Computed values

* zincblende AlN with 8.33% Cr cation substitution, σ = 0, single SQS configuration, Al44Cr4N48: r2SCAN+rVV10 (remark: not checked against measurements) unit-cell dimension a 4.378 angstrom
* α-quartz SiO2 (P3221), interstitial O, charge -2, C1 symmetry, atom: the defect's O, with 2 Si as neighbours: DFT-r2SCAN highest local vibrational mode (LVM) frequency with only this atom allowed to move 744 cm-1, ν̃_E (intermediate-stiffness axis, all other atoms fixed) 680 cm-1, Einstein wavenumber along the softest principal axis (all other atoms fixed) 314 cm-1
* loss of one F atom from adsorbed Al(CH3)F to the Al/Ir-terminated IrAl(110) surface, leaving Al(CH3)* and F*: harmonic transition-state theory on optB88-vdW//rev-vdW-DF2 (remark: the same calculation in rev-vdW-DF2 missed its lab check on barriers) log10 of the rate constant of the forward reaction in s⁻¹ at 200 °C 4.2, log10 of the rate constant of the forward reaction in s⁻¹ at 300 °C 5.8, log10 of the rate constant of the forward reaction in s⁻¹ at 400 °C 6.9, lg(k_rev/s⁻¹) at 300 °C, site-normalised, unit coverages 11.9
* amorphous In-Ga-Zn-O (In:Ga:Zn = 4:2:3), Zn atom (bonded to 4 O at 1.91 to 2.10 Å), defect-free quenched configuration #3: DFT-r2SCAN (remark: such values missed their lab check; a learned potential made the glass) ⁶⁷Zn quadrupolar coupling constant C_Q -25.1 MHz, electric-field-gradient (EFG) asymmetry η 0.57
* gas-phase reaction e + Fe(PF3) → Fe⁺ + PF3 + 2e: B2GP-PLYP-D3(BJ)//ωB97X-D3(BJ) (remark: not checked against measurements; a ground state's spin is unsure) 0 K thermochemical threshold energy 7.89 eV
* gaseous WCl(NH2), name: amidochlorotungsten: binary-encounter-Bethe (BEB) theory on Hartree-Fock orbitals with an ωB97M-V threshold (remark: not checked against measurements; Hartree-Fock's electronic state may differ from DFT's; a ground state's spin is unsure) total ionisation cross section σ_ion for 50 eV electrons 10.9 Å², total ionisation cross section σ_ion for 70 eV electrons 11.3 Å², total ionisation cross section σ_ion for 100 eV electrons 10.8 Å², total ionisation cross section σ_ion for 200 eV electrons 8.48 Å², total ionisation cross section σ_ion for 500 eV electrons 4.94 Å², total ionisation cross section σ_ion for 1000 eV electrons 2.98 Å²
* amorphous Si3N4 with 4.3 NH2 and 4.3 NH per nm², reaction N-H* + MoCp2H2 → N-MoH(C5H5)2* + H2 (MoCp2H2 = bis(cyclopentadienyl)dihydridomolybdenum) at a full inhibitor layer of acetylacetone (enol) (bound by Hacac + NH2* → C5H7O2* + NH3; 3.4 per nm²), less one molecule per cell,, 1.16 nm² cell: rev-vdW-DF2//r2SCAN+rVV10 (remark: not checked against measurements; its edge-sharing tetrahedra may be unusually reactive; one patch of a glass that a learned potential made; the slab has a lower form) ΔE_rxn (separated reactants → adsorbed products) 1.50 eV
* methylated silica glass (SiCOH) with three Si atoms per methyl group (simulation cell Si30C10O55H30), reaction Si-CH3 + H2 → Si-H + CH4 of one molecule with one Si-CH3 bond, a single 1.84 Å bond, picked for its low TS energy, between the attacked Si (bound to 3 O, 1 C) and the leaving C (bound to 3 H, 1 Si, angles to the bond 109°, 110°, 115°): r2SCAN+rVV10 (remark: not checked against measurements; the glass is a bond-switching model) energy of the molecular precursor state relative to the gas-phase molecule plus the empty glass -0.07 eV